First-principles data

Crystal; Symmetry; Functional; Result
orthorhombic PtRb2S2; No. 71; r²SCAN+rVV10; "single-axis rms displacement u_rms (Rb, 298 K) 0.129 Å; single-axis rms displacement u_rms (Pt, 298 K) 0.090 Å; single-axis rms displacement u_rms (S, 298 K) 0.106 Å"
phenacite-type Ge3N4; -; r2SCAN; "slope of the VB edge energy vs. temperature at T = 300 K in a fixed cell 0.37 meV/K; zero-point renormalization of the valence band maximum at fixed lattice parameters 234 meV; fixed-lattice ΔE_VBM(300 K) 293 meV"